| crystal | case | method | remark | ε_∞,⊥ | high-frequency relative permittivity ε_∞ along c |
|---|---|---|---|---|---|
| wz-Al₀.₆₇Sc₀.₃₃N with a cation-site B concentration of 16.7% | (0001) film at +3% biaxial strain, one quasi-random Al24Sc16B8N48 cell | r²SCAN | the same calculation in r2SCAN+rVV10 missed its lab check | 5.27 | 5.46 |